First-principles data

DFT (PBEsol) gives Na₃PSe₄ (sodium tetraselenophosphate) [Pmn2₁] a calculated E_gap of 1.84 eV.